DFT results

Crystal & Space group & Case & Method & Remark & Theoretical bandgap energy [eV] & observed \\
\hline
YAgSSe & R-3m & (0001) facet, 10.9 Å slab & MS1 & - & 1.96 & - \\
α-lead chloride & - & (001) facet, 14.9 Å slab & DFT-HSE06 & - & 3.85 & bulk PbCl2 (orthorhombic, Pnma): band gap = 4.88 eV (298 K) \\
Fe3Co2Pt4 & C2/m & (100) facet, 7.9 Å slab & PBEsol+DMFT & - & 0.00 & - \\
CoPt8 & I4/mmm & (110) facet, 5.8 Å slab & DFT-PBEsol & - & 0.00 & - \\
Mg3Zr2TaZn3Sn3 & P-1 & - & DFT-r2SCAN & - & 0.00 & - \\
LiCrBr4 & P2/m & - & LDA+U & - & 0.99 & - \\
PtAu5 & Cmmm & - & DFT-r2SCAN & - & 0.00 & - \\
BaIrIn2 & R3m & (11-20) surface, 9.3 Å film & HSEsol & - & 0.00 & - \\
CrIr2Rh & I-4m2 & - & DFT (LDA) & - & 0.00 & - \\
K6AsBi & P-6m2 & - & r2SCAN+rVV10 & - & 0.38 & - \\
Ba2OsH6 & Fm-3m & (111) facet, 9.2 Å slab & GLLB-SC & - & 3.97 & - \\
In3GaAl2As2P4 & Cm & - & GW (G0W0@r2SCAN) & - & 2.04 & - \\
SrCaAg & I4mm & (110) facet, 10.7 Å slab & DFT-HSE06 & - & 0.00 & - \\
BaSiTe3 & P-1 & - & HSE12 & - & 2.02 & - \\
Mg2Cd3STe4 & R3m & (11-20) surface, 4.5 Å film & DFT-HSE06 & - & 3.19 & - \\
CrNiN2 & I-42d & (110) surface, 6.1 Å film & DFT (LDA) & - & 0.00 & - \\
RuZn3 & I4/mmm & - & DFT-HSE06 & - & 0.00 & - \\
GaAl2As3 & Cmc2_1 & - & DFT-HSE06 & - & 2.02 & - \\
WV2O6 & P42/mnm & (001) surface, 8.6 Å film & DFT-r2SCAN & - & 0.00 & - \\
TaZn3 & P6_3/mmc & (0001) facet, 20.0 Å slab & optB86b-vdW & - & 0.00 & - \\
Be3ZnCd2Se3Te3 & P31m & - & revTPSS & - & 1.59 & - \\
ordered Hf2.5Zr0.5CP & Amm2 & - & HSEsol & - & 0.00 & - \\
VNbO4 & I4_1/a & (001) facet, 7.6 Å slab & HISS & - & 3.22 & - \\
SrPtF6 & R-3m & - & DFT-r2SCAN & - & 2.94 & - \\
MnPt2Cu6 & C2/m & (100) facet, 21.0 Å slab & DFT-PBEsol & not the ground state & 0.00 & - \\
LaCu2Zn4 & I4/mmm & (101) facet, 12.1 Å slab & HSEsol & - & 0.00 & - \\
CaLa2ThN4 & I4/mmm & - & r2SCAN+D4 & - & 0.47 & - \\
CrMoFe8Rh2 & P-4m2 & - & PBEsol+DMFT & - & 0.00 & - \\
ZrCu2Si2 & I4/mmm & - & DFT-HSE06 & - & 0.00 & - \\
Li5CuSb2S8 & P1 & - & DFT-r2SCAN & - & 1.47 & - \\
SrCuMnGe2 & I-4m2 & (100) facet, 4.2 Å slab & DFT-HSE06 & - & 0.00 & - \\
W5Mo4 & I4/mmm & (100) surface, 14.1 Å film & DFT-HSE06 & - & 0.00 & - \\